Simulation summary

Task: estimate the r²SCAN result for monoclinic F2 O1 Sn1 (space group P2_1).
Answer: mean atomic volume 12.5 A^3/atom